{"compound": "CaY2ZrP4 (calcium yttrium zirconium phosphide)", "space_group": "P2/m", "system": "scandium substitutional on zirconium, 1 in 4", "method": "vdW-DF2", "remark": "doubtful: it includes the strain energy of another functional's geometry", "substitutional energy [eV]": 0.0}